DFT results

a neutral Sc atom interacting with a neutral Tc atom in vacuum (lowest-energy state found, with respect to the isolated atoms) was studied in scalar-relativistic Hartree-Fock (remark: not checked against measurements), where its energy relative to the separated atoms at R = 0.25 Å equals 9432.3 eV, its energy relative to the separated atoms at R = 0.3 Å equals 6285.8 eV, its energy relative to the separated atoms at R = 0.35 Å equals 4255.9 eV, its energy relative to the separated atoms at R = 0.4 Å equals 2954.0 eV, its energy relative to the separated atoms at R = 0.45 Å equals 2124.0 eV and its energy relative to the separated atoms at R = 0.5 Å equals 1565.5 eV.
A Cl interstitial in C (space group Fd-3m, cubic) (in the q = +1 charge state) was studied in HSE06 (remark: from a small supercell, whose images affect the defect strongly), where its on-site IFC of Cl (softest axis) equals 18.2 eV/Å², its middle eigenvalue of the on-site force-constant matrix of Cl equals 56.4 eV/Å² and its on-site IFC of Cl (stiffest axis) equals 124 eV/Å².
An H atom (of a hydroxyl; nearest O at 0.977 and 2.23 Å; its O has In at 2.20 Å (which has 6 O), In at 2.27 Å (6 O), In at 2.37 Å (5 O)) at interstitial H (charge +1; as a hydroxyl; nearest metals In at 2.5 Å, In at 2.7 Å, In at 2.7 Å, In at 2.9 Å and In at 3.2 Å) in amorphous In-Ga mixed oxide with a molar In-to-Ga ratio of 3:1 was studied in LAK on r²SCAN geometries (remark: such values missed their lab check, which had only other elements; a learned potential made the glass), where its electric quadrupole coupling constant C_Q of the ²H nucleus equals 0.262 MHz and its asymmetry parameter of the nuclear quadrupole interaction equals 0.05.
Within r²SCAN+rVV10, w-Ga0.75Sc0.25N:Y with Y at 8.33% of cation sites (0 GPa, one Ga32Sc12Y4N48 quasirandom supercell, spatially uniform +P to −P switching through P6_3/mmc) (remark: this method missed its lab check; real films switch at far lower fields) is found to have a homogeneous-switching coercive field from the path's steepest slope, forward of 21.6 MV/cm and a theoretical intrinsic coercivity from the steepest slope of the polarization-reversal path, backward of 20.7 MV/cm.
an extra Co atom in hydrogenated amorphous silicon carbide (SiC:H) with 42% H (charge +1, Fermi level at mid-gap, mean over cells' lowest sites) was studied in r2SCAN (remark: not checked against measurements; the glass is a bond-switching model), where its solution energy referenced to bulk Co equals 2.26 eV and its insertion energy relative to an isolated Co atom equals -2.37 eV.
The reaction O-H* + MoO2Br2 → O-MoOBr2(OH)* on TiN(111) capped by 1 ML O in the next-layer N positions, with one in three O bearing H (0.93 nm² periodic slab, gas held at 10 Pa) was studied in transition-state theory on rev-vdW-DF2//r²SCAN+rVV10 (remark: this method missed its lab check on sticking probabilities), where its lg(k_rev/s⁻¹), T = 250 °C equals 12.5.
the aqueous conversion of [LaCl2(H2O)7]⁺ (capped square antiprismatic, singlet) to [LaCl2(H2O)5]⁺ (capped trigonal prismatic, singlet) (mass-balanced with liquid-phase water) was studied in r²SCAN-D4/SMD//B3LYP-D4 with no outer waters (remark: not checked against measurements), where its standard Gibbs energy difference (products − reactants) at 25 °C equals 8.4 kJ mol⁻¹.
the solution-phase reaction H2O2 + GeCl(OH)3 → HCl + Ge(OH)3(OOH) (solvent: water) (undissociated solutes at 1 mol L⁻¹ in pure water, no explicit solvent molecules) was studied in LC-ωPBE-D3(BJ)/SMD//B3LYP-D4 (remark: checked against only a few measurements), where its reaction free energy at 25 °C equals 48.4 kJ mol⁻¹.
Within transition-state theory on rev-vdW-DF2//r²SCAN+rVV10, H2O adsorbed on a full inhibitor layer of (dimethylamino)trimethylsilane (bound by SiMe3(NMe2) → SiC5H14N* + ½ H2; 1.9 per nm²) on bare (0001) face of ruthenium (1.57 nm² periodic slab, gas held at 10 Pa) (remark: r2SCAN+rVV10 missed its lab check on layers' densities and losses) is found to have a log10 of the equilibrium site occupancy (fraction of sites) by the intact molecule at 250 °C, neglecting reactions of -8.4.
Within rev-vdW-DF2, CO* → C* + O* on Rh(111) (remark: this method missed its lab check) is found to have an E_TS − E_IS, with the adsorbed reactant as initial state of 2.80 eV and a TS energy vs. gas-phase reactant of 0.70 eV.
Within RPBE//r²SCAN+rVV10, the etch step (*Ge)2SiF2 → the surface without it + SiF2(g) (SiF2 leaving; once the site has reacted with 1 F2; Ge in place of two of the site's Si neighbours) on mono-F-terminated Si(100)-(2×1) (one F bonded to each dimer atom) (1.18 nm² supercell) (remark: r2SCAN+rVV10 missed its lab check on barriers; a higher saddle may lie on the way; the saddle covers only part of the step) is found to have an activation energy barrier of 1.91 eV, an energy barrier of the back reaction from the adsorbed products of 0.29 eV and an overall barrier height with desorption, max(E_j − E_i) for state j after state i of 1.91 eV.
GeH2(SiH3)-H in water (starting structure, before any attack on the bond at the dash) was studied in ωB97M-V/SMD//B3LYP-D4, where its Ge-H WBO (bond to leaving group) equals 0.97, its IAO charge on the central Ge atom equals 0.23 e, its intrinsic atomic orbital (IAO) charge of the departing hydrogen equals -0.09 e, its ε_HOMO equals -10.049 eV and its E_LUMO (possibly a diffuse state) equals 1.314 eV.
Within ωB97M-V//ωB97X-D3(BJ), the gas-phase dissociation ZnCl(OMe)⁺ → ZnCl + OCH3⁺ (rearranged) (remark: not checked against measurements) is found to have a dissociation energy at 0 K of 0.88 eV.
An O–C defect pair (O_i–C_Al) in α-Al2O3 (charge +2, C1 symmetry, local vibrational mode: the 4th highest of 5) was studied in r2SCAN (remark: its lab check passed, but had no case like this), where its ω_harm equals 979 cm^-1, its vibrational frequency in the harmonic approximation with the defect's C labelled as ¹³C rather than ¹²C equals 971 cm^-1, its harmonic vibrational frequency with ¹⁸O substituted for ¹⁶O at the defect O atom equals 958 cm^-1 and its harmonic wavenumber after ¹⁶O → ¹⁸O isotope substitution at an O site 1.43 Å from the defect O atom equals 967 cm^-1.
The reaction PH3(g) + CH3* → PH2* + CH4(g) (exchange with a surface group; the molecule's H atom bonds to the surface group's C atom, and the rest of the molecule stays on the surface) at a surface Ga atom on otherwise adsorbate-free GaP(001) in the 2×4 mixed-dimer structure (adjacent P-H group, surface supercell of 2.36 nm²) was studied in r²SCAN+rVV10, where its zero-point vibrational energy (ZPVE) correction to the barrier height, measured from the adsorbed state equals -0.10 eV, its change in the transition-state energy on including ZPE, versus separated reactants equals -0.04 eV, its ΔZPE_ads before reaction equals 0.06 eV and its zero-point vibrational contribution to the energy of reaction, from isolated reactants to isolated products equals 0.06 eV.
BCl3 adsorbed on the clean, buckled-dimer Ge(100)-p(2×2) surface (0.78 intact molecules per nm²) was studied in HSE06-D3//r²SCAN+rVV10 (remark: the same calculation in r2SCAN+rVV10 missed its lab check; partly dissociated, with a bond stretched by over 18%; at best metastable, as a reacted form is lower in r2SCAN+rVV10), where its adsorbate binding energy E_b (more negative = stronger binding) equals -1.07 eV.